Calculated properties

At the ωB97M-V/C-PCM//B3LYP-D4 level, oxidation of the Ge-Ge bond of cluster-model germanium, GeH(GeH3)2-GeH3, by H2O2 with added F⁻ in water (one-step oxidation mechanism, with 3 additional explicit waters, etchant as a preformed complex at 1 M) (remark: this method missed its lab check; the change with temperature is unreliable; ωB97M-V's barriers for Ge and SiGe are far above those from measured etch rates) shows a log10 of the Eyring rate constant per bond (s⁻¹) at 80 °C and 1 M preassociated etchant of -12.1.
According to ωB97M-V/C-PCM//B3LYP-D4, the Si(NH2)3-NH2 + H3PO4 reaction in water (Si–N bond breaking, silicon nitride cluster model) (4 extra explicit H2O, [etchant] = 1 M, associative pathway) (remark: this method missed its lab check; the change with temperature is unreliable; ωB97M-V's Si-N barriers are far below those from measured etch rates) has a base-10 logarithm of the per-bond Eyring rate in s⁻¹ at 80 °C and an etchant concentration of 1 mol L⁻¹ of 4.3 and a base-10 logarithm of the per-bond Eyring rate in s⁻¹ at 160 °C and an etchant concentration of 1 mol L⁻¹ of 5.9.